Calculated properties

a shorted capacitor of polar (Pca21) Hf0.5Zr0.5O2 (111) between Rh(111) electrodes, 6 cation planes thick, ordered alloy, fcc Rh strained to fit the film, abrupt single-domain model, polarization counted from cubic fluorite, with 1/2 O removed for each outermost cation at its top interface, polarized away from the top interface, at the interface that the polarization points away from; r2SCAN+rVV10 (remark: not checked against measurements); number of contacts per unit area between film Hf and electrode Rh atoms: 15.5 per nm²; shortest Hf(film)–Rh(electrode) distance: 2.70 Å; average Hf–Rh contact length (Hf in the film, Rh in the electrode): 3.09 Å